compound; symmetry; system; method; remark; result
Mg2TiAu2Ga2; R-3m, no. 166; -; DFT-PBEsol; -; V/N 17.7 A^3/atom
ordered Ba0.5Sr0.5Se0.75Te0.25; Pmmm, no. 47; +1% isotropic strain within the (001) plane; DFT-HSE06; -; calculated electronic band gap 2.68 eV
ordered TaW0.5Mo0.5Se4; P-6m2, no. 187; +0.8% [11-20] uniaxial strain; HSE06+D3(BJ); -; DOS within ~0.4 eV of EF 0.269 states/eV per atom
HfSiC2; R3m, no. 160; -; DFT-PBEsol; -; V/N 12.9 A^3/atom
NiGe2P3; Cm; -; DFT-r2SCAN; -; mean bond length between the Ge site and its 4 nearest neighbours 2.371 Å
V3AlN; Cmcm, no. 63; -; DFT-HSE06; -; calculated electronic band gap 0.00 eV
GdGaO3; Pm-3m; -; DFT-HSE06; -; largest atomic spin magnetic moment 6.855 Bohr magnetons
C4H2N10O7; Pc; at 1.5 GPa; r2SCAN+D3(BJ); doubtful; me* 5.59 mₑ